C₂₄H₂₄N₂O₈ (P1̄) by r2SCAN+rVV10 → C11 28.2 GPa, C12 6.1 GPa, C13 11.9 GPa, C22 16.3 GPa, C23 4.4 GPa, C33 25.4 GPa
Y2TiPt2In3 (Amm2) by DFT-r2SCAN → C11 123 GPa, C12 77.0 GPa, C13 63.0 GPa, C22 144 GPa, C23 78.2 GPa, C33 183 GPa
strontium cobalt zinc phosphide (SrCoZnP) (P4/nmm) by r2SCAN+rVV10 → C11 116 GPa, C12 22.3 GPa, C13 39.2 GPa, C33 94.1 GPa, C44 5.3 GPa, C66 43.8 GPa
Sr6Bi2Al12O27 (R3) by DFT-r2SCAN → C11 157 GPa, C12 54.8 GPa, C13 59.6 GPa, C33 146 GPa, C44 54.1 GPa, C14 4.4 GPa